Crystal & Space group & Theory & Valence spin splitting [meV] & Valence spin splitting coefficient α [eV Å] & Conduction spin splitting [meV] & Conduction spin splitting coefficient α [eV Å] \\
\hline
PbZr$_3$O$_4$F$_6$ & Fm$\bar{3}$m & r2SCAN with spin–orbit coupling & 0.00 & 0.00 & 0.00 & 0.00 \\